First-principles data

- YScInN$_3$ [#107], under biaxial strain of +0.8% in the (001) plane: LDA volume per atom 13 Å3/atom